DFT results

crystal, symmetry, theory, bulk modulus B [GPa]
Sc2GeTe4, C2/m, DFT (PBEsol), 40
Sr24MgIr7O48, P-1, r2SCAN meta-GGA, 100
LaNi2Si2, I4/mmm, r2SCAN meta-GGA, 123
Cs2Pt3Se4, Fmmm, r²SCAN+rVV10, 28
Cd8Te7S, F-43m, r²SCAN+rVV10, 44
La4Bi3Se, P2/c, r²SCAN+rVV10, 57
olivine-type NaTbGeO4, -, r2SCAN meta-GGA, 96
MgSn3Br8, R-3m, r²SCAN+rVV10, 17
CsRe(PO4)2, P-3, r2SCAN meta-GGA, 31
Ba8HfZr7O24, I4/mmm, r2SCAN meta-GGA, 164
Zn3Ta2O8, C2/c, r²SCAN+rVV10, 133
Zr5As2Te4, C2/m, r2SCAN meta-GGA, 75